Q: What does r2SCAN give for GaAl2B2As5 in R3m?
A: The lowest ω_opt(Γ) (< 0 if imaginary) is 54.07 cm⁻¹.

Q: What does PBEsol give for trigonal InGa5As5Sb in P3m1, No. 156?
A: The lowest ω_opt(Γ) (< 0 if imaginary) is 31.77 cm⁻¹.

Task: estimate the PET-MAD-S 1.6 (machine-learned potential) result for cubic SnPo in F-43m, No. 216.
Answer: E_f 0.12 eV per atom

Task: estimate the HSE06 result for SrMgZnAl in F-43m (at 1.5 GPa).
Answer: mean atomic volume 22.9 Å³ per atom

Q: What does LAK give for tetragonal MgScNO in P4/mmm, No. 123?
A: The mean atomic volume is 10.8 Å³ per atom.

Q: What does PET-MAD-S 1.6 (machine-learned potential) give for rhombohedral Ge5Si3C2 in R3m, No. 160?
A: The mean atomic volume is 17.3 Å³ per atom.

Task: estimate the PBEsol result for tetragonal MgCdZn2Te4 in I-4, No. 82.
Answer: speed of sound (longitudinal, polycrystalline) 3.570 km s⁻¹, isotropic aggregate VS 1.814 km s⁻¹ and Debye temperature from elastic constants 193.3 K

Q: What does HSE06 give for CdSn2I4Br2 in C2/m?
A: The calculated bandgap energy is 2.66 eV.

Task: estimate the SevenNet-0+D3(BJ) (machine-learned potential) result for monoclinic RbLiMg3O4 in Cm, No. 8.
Answer: lowest ω_opt(Γ) (< 0 if imaginary) 87.18 cm⁻¹

Q: What does LDA give for monoclinic InGaAl2N3As in Cm, No. 8?
A: The mean atomic volume is 13.9 Å³ per atom.

Q: What does PBEsol give for rhombohedral ScInN2 in R-3m, No. 166 (-1.5% biaxial strain in the (0001) plane)?
A: The mean atomic volume is 11.6 Å³ per atom.

Task: estimate the PET-OMat-S (machine-learned potential) result for InZnGa6 in P4/mmm (remark: doubtful: the cell is unstable against strain in DFT).
Answer: C11 46.09 GPa, C12 42.50 GPa, C13 39.94 GPa, C33 36.70 GPa and C44 -0.14 GPa

Task: estimate the MACE-MPA-0 (machine-learned potential) result for rhombohedral La2Rh3Pt in R-3m, No. 166 (remark: without LO-TO splitting).
Answer: highest phonon wavenumber at q = 0 (without LO–TO splitting) 208 cm⁻¹

Task: estimate the PET-OMat-S (machine-learned potential) result for cubic BeZn3S4 in P-43m, No. 215.
Answer: E_f -0.86 eV per atom

Task: estimate the HSE06 result for Sc2InAlN4 in P4mm (+2.25% biaxial strain in the (001) plane).
Answer: calculated direct gap Eg,dir 1.486 eV, energy relative to the unstrained structure 11.50 meV atom⁻¹ and mean in-plane stress σ∥ (positive = tensile) 7.306 GPa

Q: What does N12 give for tetragonal AgSnSeF in P4/nmm, No. 129 (remark: without LO-TO splitting)?
A: The highest phonon wavenumber at q = 0 (without LO–TO splitting) is 233 cm⁻¹.